Simulation summary

At the HSE06 hybrid DFT level, interstitial Si (Si_i) in BN (boron nitride) in F-43m (neutral charge state) (remark: from a small supercell, whose images affect the defect strongly) shows a distance from Si to B (the nearest B) of 1.94 Å and a stretching force constant between Si and B (the nearest B) of 12.1 eV/Å².
According to DFT (PBEsol), Si on the P site (SiP) in c-boron phosphide (net charge -1 e) has a distance from Si to B (the 4 nearest B) of 2.00 Å and a stretching force constant between Si and B (the 4 nearest B) of 10.0 eV/Å².